Computed values

[HSE06 (partly with r²SCAN force constants) + T-matrix and Boltzmann transport] 3C-SiC (F-43m), Sn on C's site, charge +3, 3 unpaired electrons, no free-carrier scattering, 1e20 defects/cm³ (remark: the same calculation in r2SCAN missed its lab check on dopants that give free carriers; leaves out scattering by the defect's spin or reorientation; may not be converged in the phonon mesh; from a small supercell, whose images affect the defect strongly): phonon thermal conductivity at 300 K with the defect's mass mismatch but unchanged force constants = 198 W m⁻¹ K⁻¹